Computed values

At the DFT-PBEsol level, GeCO2Cl [C2/m] shows a low-frequency dielectric constant of 7.
According to DFT-PBEsol, NaInTe2 [I-42d] (remark: doubtful) has a low-frequency dielectric constant of 9.
At the DFT-r2SCAN level, CdZn3Te3S [Amm2] (remark: doubtful) shows a low-frequency dielectric constant of 10.
According to SG4, FrK2F3 [P-3m1] (-1.2% uniaxial strain along [0001]) has a low-frequency dielectric constant of 9.
At the SG4 level, Na2TlPS4 [I-42m] shows a low-frequency dielectric constant of 23.
At the DFT-PBEsol level, Mg2Cd3Se5 [I-4m2] (+1% biaxial strain in the (001) plane, other dimensions held) (remark: doubtful) shows a low-frequency dielectric constant of 10.
At the DFT-PBEsol level, La4S2TeSeH4 [C2/m] (+0.75% biaxial strain in the (010) plane) shows a low-frequency dielectric constant of 15.
At the DFT-PBEsol level, CsScSe2 [R-3m] shows a low-frequency dielectric constant of 16.
At the DFT-PBEsol level, Sr3CaS3O [Amm2] shows a low-frequency dielectric constant of 14.
According to DFT-PBEsol, HfThCl8 [I-4m2] (+1% biaxial strain in the (110) plane) has a low-frequency dielectric constant of 13.
According to DFT-PBEsol, K4Li4SeSTe2 [I4mm] has a low-frequency dielectric constant of 9.
According to DFT-r2SCAN, Mg4TeSe3 [Pm-3m] has a low-frequency dielectric constant of 26.
According to r2SCAN+D3(BJ)-ATM, CaSnO3 [Cmcm] (+1% uniaxial strain along [100]) has a low-frequency dielectric constant of 12. In the lab, unstrained CaSnO3 (Pnma) shows a static permittivity of 14 (ceramic).
According to DFT-PBEsol, YAl2InO6 [R-3] has a low-frequency dielectric constant of 13.
According to DFT-PBEsol, Li2AlIrO4 [P2/m] (+1% biaxial strain in the (100) plane) has a low-frequency dielectric constant of 20.
According to DFT-PBEsol, YAgS2 [C2] has a low-frequency dielectric constant of 16.